compound; system; functional; net spin on all the Hf atoms [electrons]; net spin on all the N atoms [electrons]; net spin on all the O atoms [electrons]; net spin on all the Si atoms [electrons]
monoclinic HfO2; Si_Hf-N_i complex, +2 charge state, S = 1/2, symmetry close to C1; DFT-HSE06; 0.03; 0.59; 0.38; 0.01